[ωB97X-D3(BJ)] the reactant complex of the gas-phase reaction Mo(cyclo[CH2CHCHCHCHCHCH])(CO)2 + Si(OH)(NH2)3 → MoH(cyclo[CH2CHCHCHCHCHCH])(OSi(NH2)3)(CO)2, singlet; second reactant: a molecular model of a silanol on nitride; surface modeled: silicon nitride: q_Hirshfeld (first reactant fragment) = -0.14 e
[ωB97X-V] intermediate in the gas-phase oxidative addition of H2 to CoH(PF3)3 to give CoH3(PF3)3, singlet state, old and new bonds both present: q_Hirshfeld (first reactant fragment) = -0.07 e